Mg3BeC8 (#71) by AFQMC → E_coh per atom 5.294 eV/atom
Be4Si3CN8 (#5) by AFQMC → E_coh per atom 5.725 eV/atom
CsCl (#194) by AFQMC → E_coh per atom 3.309 eV/atom [measured: CsCl (Pm-3m): cohesive energy 648 kJ/mol (heats of formation)]
Mg2C3 (Pnnm) by AFQMC → E_coh per atom 5.061 eV/atom
InOCl (Pmmn) by AFQMC → E_coh per atom 3.888 eV/atom
LiInO2 (#122) by AFQMC → E_coh per atom 4.312 eV/atom
AlHCl (I4/mmm) by AFQMC → E_coh per atom 2.749 eV/atom
NaHClF (Pmn21) by AFQMC → E_coh per atom 3.286 eV/atom
MgZn2P2 (#164) by AFQMC → E_coh per atom 2.672 eV/atom
MgOF (#12) by AFQMC → E_coh per atom 4.514 eV/atom
MgB2S4 (#87) by AFQMC → E_coh per atom 4.443 eV/atom